## Pd4W3V5 [I4mm, tetragonal], I4mm atomic arrangement with 33% mixed pairs
PET-OMat-S (machine-learned potential) results
total energy with respect to the I4mm configuration with 50% unlike-atom pairs: -33.16 meV per atom